Calculated properties

trigonal H2Sb2ZrO6 in P-3m1, no. 164 by PBE -> calculated electronic band gap 3.1 eV